Simulation summary

Within r²SCAN, ordered AlAs0.2Sb0.8 (R3m) (biaxial ε∥ = -0.8%, (0001) plane) is found to have a volume per atom of 28 Å³/atom.